vdW-DF-cx gives InGa3Te2Se2 (space group P3m1) (-1.6% biaxial strain in the (0001) plane) a calculated smallest direct gap of 0.610 eV.
DFT-r2SCAN gives Na$_2$FeO$_2$F (space group P-3m1) a maximum local spin moment of 4.100 μB.